Computed values

Compound, Case, Theory, Remark, Result
amorphous Ga2O3, "Ga atom (neighbours O at 1.83, 1.85, 1.86 and 1.88 Å; nearest metal Ga at 2.92 Å), defect-free, quenched sample 5", r2SCAN ΔSCF, not checked against measurements; a learned potential made the glass, gallium 2p core-level binding energy minus its mean value in the film without defects 0.38 eV
atomic oxygen adsorbed on the aluminum-terminated (100) surface of NiAl, "1.5 O/nm², most stable site", rev-vdW-DF2, -, height of the oxygen atom over the uppermost atoms of the pristine surface 1.29 Å; shortest O–Al distance 1.76 Å; Bader effective charge of O -1.60 e
inward diffusion of F at the Si/Ti-terminated Ti5Si3(0001) surface, "2.1 F atoms/nm², from its most stable site up to 2.15 Å deep to that 2.15 to 4.3 Å deep", BEEF-vdW + harmonic transition-state theory on rescaled rev-vdW-DF2 geometries and vibrations, not checked against measurements; not fully relaxed, common logarithm of the first-order rate constant (s⁻¹) at 200 °C -5.6; common logarithm of the first-order rate constant (s⁻¹) at 300 °C -2.4; common logarithm of the first-order rate constant (s⁻¹) at 400 °C -0.2
parallel MoSi2N4 bilayer sliding from AbBcBbA BcCaCcB to AbBcBbA CaAbAaC stacking, "at 1 GPa vertical pressure, sites listed from the bottom up, capitals for anions", rev-vdW-DF2, not checked against measurements; this method probably binds layers somewhat too strongly, E_barrier for interlayer sliding 14.98 meV per unit cell; E_barrier/A for interlayer sliding 2.051 meV/Å^2
the reaction CH3OH* → CH2OH* + H* on Ru(0001) precovered with 2.9 CH2CHCH2 per nm², 1.02 nm² cell, r2SCAN+rVV10//rev-vdW-DF2, the same calculation in rev-vdW-DF2 missed its lab check on clean surfaces' barriers; it binds differently on the clean surface, "change in apparent activation energy relative to the clean surface, both measured from the gas phase 0.36 eV"
amorphous HfAl2O5, "reaction Hf-O + HCl → Hf-Cl + H-O of one molecule with one Hf-O bond, at one 2.27 Å bond picked as typical, with the attacked Hf bonded to 7 O, and the leaving O to 3 Al and 1 Hf at angles of 79°, 100° and 125° to the bond", PBE0-D3(BJ) on r2SCAN+rVV10 geometries, the same calculation in r2SCAN+rVV10 missed its lab check on reaction energies; a learned potential made the glass; other bonds change too; the search is unsure in glasses with a metal; the molecule falls apart with no barrier, energy of the product minus that of the free molecule plus the empty glass 1.13 eV
β-Si3N4, "silicon antisite on the nitrogen site adjacent to boron at the silicon position, nitrogen site having 3 silicon neighbours, mean distance 1.73 Å, excess of spin-up over spin-down worth 1 μB at charge +1 and 0 μB at charge 0", DD-r2SCAN, the same atoms are lower as another defect, configuration-coordinate difference ΔQ between the q = +1 and q = 0 equilibrium geometries 1.11 amu^½ Å; maximum atomic displacement between charge states +1 and 0 0.19 Å
"near-interface Ga vacancy, Al2SiO5 on (0001) GaN", "depth 3.5 Å in the GaN, Ga-polar (0001) face against Al2SiO5, interface 1", HISS, one site in one model; the same calculation in HSE06 missed its lab check, "E(-2/-3) − EV, with EV of GaN 2.90 eV"
gas-phase reaction CuI + (CH3)3CNH2 → Cu((CH3)3CNH) + HI, -, collision-limit rate theory on PBE0-D3(BJ)//ωB97X-D3(BJ), "the same calculation in ωB97M-V missed its lab check on rates; no saddle was found, and the real rate may be far lower; the pair may be trapped as a complex", "log10 k∞ at 100 °C (upper limit, k∞ in cm³ molecule⁻¹ s⁻¹) -35.1; log10 k∞ at 200 °C (upper limit, k∞ in cm³ molecule⁻¹ s⁻¹) -29.7; log10 k∞ at 300 °C (upper limit, k∞ in cm³ molecule⁻¹ s⁻¹) -26.2; log10 k∞ at 400 °C (upper limit, k∞ in cm³ molecule⁻¹ s⁻¹) -23.7"
"BCl3/GaN(10-10)-(NH2,H) with one NH2 on every top Ga and one H on every top N", "coverage 1.01 × 10¹⁴ cm⁻², molecular state", r2SCAN+rVV10, not checked against measurements, adsorption energy (negative if bound) -1.97 eV
amorphous Ga-Zn-O with Ga:Zn = 1:1, "O atom (bonded to 1 Ga and 2 Zn at 1.88 to 1.92 Å), defect-free quenched configuration #6", DFT (r2SCAN), such values missed their lab check; a learned potential made the glass, ¹⁷O QCC (C_Q) 4.34 MHz; quadrupolar asymmetry parameter ηQ 0.66
gaseous Sc(OH)(OEt)2, name: diethoxo(hydroxo)scandium, binary-encounter-Bethe (BEB) theory on Hartree-Fock orbitals with an ωB97M-V threshold, not checked against measurements, 10 eV total electron ionisation (EI) cross-section 0.0400 Å²; 12 eV total electron ionisation (EI) cross-section 0.379 Å²; 15 eV total electron ionisation (EI) cross-section 1.82 Å²; 20 eV total electron ionisation (EI) cross-section 5.64 Å²; 30 eV total electron ionisation (EI) cross-section 11.6 Å²; 50 eV total electron ionisation (EI) cross-section 17.0 Å²